Computed values

Q: What does ωB97M-V/SMD//B3LYP-D4 give for aqueous-phase silicon–nitrogen bond scission by OH⁻ in silicon oxynitride modeled as the Si(OSiH3)(NH2)2-NHSiH3 cluster (3 additional explicit water molecules, 1 M etchant, associative mechanism) (remark: this method missed its lab check; in ωB97M-V/SMD it lies below a neighboring minimum, so is no barrier from that side)?
A: The G(TS3, Si-N breaking) − ΣG(isolated reactants) at 25 °C is 46.2 kJ mol⁻¹.

Task: estimate the PBE0-D3(BJ)/SMD//B3LYP-D4 result for the Si–Ge bond-breaking reaction with two HF in aqueous etching of SiGe, modeled by the Si(GeH3)(OH)2-GeH3 cluster (3 extra explicit H2O, [preassociated etchant] = 1 M, associative mechanism) (remark: this method missed its lab check; ωB97M-V's barriers for Ge and SiGe are far above those from measured etch rates).
Answer: Gibbs free energy barrier at 25 °C (largest rise from the reactants or any preceding minimum) 67.6 kJ mol⁻¹ and lg(k/s⁻¹) per bond from Eyring theory at 25 °C and c(preassociated etchant) = 1 mol/L 0.9

Task: estimate the transition-state theory on ωB97M-V//r2SCAN+rVV10 result for the reaction O-H* + Hf(NMe2)4 → O-Hf(NMe2)3* + HNMe2 (Hf(NMe2)4 = tetrakis(dimethylamido)hafnium) at a full inhibitor layer of trichloro(propyl)silane (bound by Si(nPr)Cl3 + H* → SiC3H7Cl2* + HCl; 2.5 per nm²), less one molecule per cell, on amorphous HfO2 with 6.7 OH/nm² (cell footprint 1.19 nm², gas pressure set to 10 Pa) (remark: not checked against measurements; a surface atom is drawn up, over an unknown barrier; one patch of a glass that a learned potential made; with estimated vibrations).
Answer: log10 k in s⁻¹ for the product desorption step at 250 °C 12.5

Q: What does PBE0-D3(BJ) give for gaseous ZrI (remark: spin-orbit coupling is treated only roughly)?
A: The interatomic distance between the central zirconium atom and the iodine atom of the ligand is 2.719 Å, the central Zr atomic charge from intrinsic atomic orbitals is 0.37 e and the central-atom Zr charge from Bader charge analysis is 0.63 e.

Q: What does r2SCAN give for O vacancy near the amorphous ZrO2/amorphous SiO2 interface (2.7 Å into the amorphous ZrO2 from interface 1, total charge +1, reaction: H in the O vacancy → the vacancy + H on a nearby anion) (remark: one path at one site in one model; the products have a lower arrangement; not checked against measurements)?
A: The backward barrier is 0.37 eV and the energy difference between final and initial states, E_f − Ei is 2.45 eV.

Task: estimate the HISS result for an O vacancy with added 2 H near the interface of amorphous Al2O3 on bixbyite In2O3(001) (4.7 Å into the bixbyite In2O3 from interface 1) (remark: one site in one model; a metastable level in HSE06; the passivant doesn't stay bonded at the defect; the same calculation in HSE06 missed its lab check).
Answer: +4/+3 transition level above the VBM of bixbyite In2O3 3.08 eV and +3/+2 transition level above the VBM of bixbyite In2O3 2.11 eV

Q: What does LAK + Boltzmann transport with a constant mean free path give for Heusler Ni2HfGa (r2SCAN-relaxed structure) (remark: the same calculation in r2SCAN missed its lab check; the mean Hall coefficient's sign depends on the scattering that is assumed)?
A: The ordinary Hall effect (OHE) coefficient at 295 K (weak field, negative for electrons) is -0.035 ×10⁻¹⁰ m³/C.

Q: What does r2SCAN+rVV10 give for the reaction C4H10O3P* → C4H9* + HO3P* at a full inhibitor layer of butylphosphonic acid (bound by BuPO3H2 → PC4H10O3* + ½ H2; 5.9 per nm²) on bare molybdenum(110) (1.54 nm² supercell) (remark: a structure isn't fully relaxed; other bonds change too)?
A: The transition-state Bader charge of the reacting Mo atom is 0.69 e, the transition-state Bader charge of the reacting C atom is -0.21 e and the transition-state Bader charge of the reacting P atom is 2.33 e.